{"compound": "the Σ81 (778)[1-10] symmetric tilt grain boundary in bcc W", "method": "DFT (r2SCAN)", "remark": "this method missed its lab check", "GBE [J m⁻²]": 2.689, "area-normalised excess volume [Å]": 0.32}